Computed values

r2SCAN run on WTi3Si4 (Pmm2), Mn substituting for Ti (site 1 of 3), 1 in 12 finished: mean density of states in a window of roughly ±0.4 eV centred on E_F = 0.516 states/eV per atom
PBEsol run on In2CS (R3m), (11-20) surface, 5.7 Å film finished: electron affinity (EA) = 4.36 eV
SevenNet-0 (machine-learned potential) run on B1 MgO finished: maximum zone-centre phonon frequency ω_max of the modelled cell = 485.3 1/cm
SevenNet-0 (machine-learned potential) run on ordered Hf₀.₅Zr₀.₅S₂ (Cmmm, no. 65) finished: ΔE_f = -1.45 eV atom⁻¹
PET-MAD-S 1.6 (machine-learned potential) run on Al2 C1 Hf6 N1 (C2/m, no. 12) finished: speed of sound (shear waves, polycrystal) = 2.840 km/s, elastic Debye temperature θ_D = 364.3 K
r2SCAN run on lead-tin yellow type I (Pb₂SnO₄) (P4₂/mbc, no. 135), bismuth-for-tin substitution, site fraction 1/4 finished: largest atomic spin magnetic moment = 0.132 μB
PBEsol run on Mo1 Si6 W2 (C2/m, no. 12), (100)-oriented surface, slab thickness = 15.6 Å finished: mean density of states in a window of roughly ±0.2 eV centred on E_F = 0.335 states/eV per atom
CHGNet 0.3.0+D3(BJ) (machine-learned potential) run on Pt1 S2 (P3̄m1, no. 164), nanosheet, layer count 2 finished: energy of cleavage = 0.66 J m-2